Simulation summary

According to LAK on r2SCAN geometries, an H atom (of a hydroxyl; nearest O at 0.987 and 1.79 Å; its O has Ga at 1.97 Å (which has 5 O), In at 2.14 Å (5 O)) at an O vacancy holding two H (charge +2; as one H on metal and a hydroxyl; the missing O was bonded to 3 In and 1 Zn; nearest metals In at 2.1 Å, In at 2.1 Å, In at 2.6 Å, Zn at 2.7 Å and Ga at 3.2 Å) in amorphous phase of InGaZnO4 (3 K/ps quench) (remark: such values missed their lab check, which had only other elements; a learned potential made the glass) has a ²H C_Q of 0.225 MHz and a quadrupole asymmetry parameter η of 0.06.